First-principles data

crystal & symmetry & functional & remark & bulk modulus [GPa] \\
\hline
Sc5Co4Ni & P4/mmm & SevenNet-l3i5 (machine-learned potential) & - & 117 \\
MgHgCdS3 & Imm2 & PET-OMAD-S (machine-learned potential) & - & 58 \\
Rb2KIrCl6 & I4/m & PET-MAD-S 1.6 (machine-learned potential) & doubtful: the cell is unstable against strain in DFT & 23 \\
Zr3HfCN3 & Amm2 & PET-MAD-S 1.6 (machine-learned potential) & - & 216 \\
ZrTe2Se & P21/m & rVV10 & - & 38 \\
SrCaPt2Zn & Imm2 & PBEsol & - & 82 \\
ordered Sn0.2Ge0.1Si0.7 & Imm2 & r2SCAN & - & 80 \\
cubic double perovskite Sr2AlTaO6 & - & PBEsol & - & 184 \\
Sc3Rh3Ge2Si & P-62m & PBEsol & - & 160 \\
Al6N5P & P31m & PBEsol & - & 172 \\
SnSi2Ge3 & P3m1 & GFN1-xTB (tight binding) & - & 70 \\
CaAl2TiO6 & R-3 & rigid-ion Morse (force field) & - & 129 \\
TiSi5C6 & P3m1 & PBEsol & - & 211 \\
YAg3P & P4mm & PBEsol & - & 99 \\
CdZnSn2As4 & I-4 & PBEsol & - & 58 \\
Sc2PS & P4/mmm & r2SCAN & - & 105 \\
ordered In0.8Ga0.2N & R3m & PBEsol & - & 142 \\
Ti4CN3 & Pmmm & PET-OMat-S (machine-learned potential) & - & 263 \\
WMoPtNi & Pmmm & PBEsol & - & 292 \\
Sc2TiMnAu8 & I4/mmm & PBEsol & - & 150 \\
Lu2MnNi3Ge4 & C222 & r2SCAN & doubtful: a missing or small moment may come from starting with too little spin, or none & 138 \\
LiAcPb2Se4 & I4/mmm & PBEsol & - & 49 \\
Sc2YN3 & Cmcm & PBEsol & - & 193 \\
ordered In0.2Sc0.4Al0.4N & Imm2 & PET-OMAD-S (machine-learned potential) & - & 159 \\